Calculated properties

When CoMn(BO3)2 (No. 148) is calculated with r2SCAN+U, the largest atomic moment is 2.65 μB, the magnetisation is 0.00 T and the lead of parallel spins over the best other order is -11 meV per magnetic atom.
When Ba3MnTe4Br (No. 140) is calculated with DFT-PBE, the largest atomic moment is 3.67 μB, the magnetisation is 0.14 T, the size of the spin polarisation at Fermi level is 100 % and the lead of parallel spins over the best other order is 27 meV per magnetic atom.
We ran r2SCAN+rVV10 on V3AsN (No. 63) and found that its largest atomic moment is 0.86 μB, its magnetisation is 0.00 T, its size of the spin polarisation at Fermi level is 0.0 % and its lead of parallel spins over the best other order is -6 meV per magnetic atom.
When AcCoBr (No. 164) is calculated with r2SCAN+rVV10 (remark: the magnetic order is undecided), the largest atomic moment is 1.73 μB, the magnetisation is 0.16 T, the size of the spin polarisation at Fermi level is 39 % and the lead of parallel spins over the best other order is 0.0 meV per magnetic atom.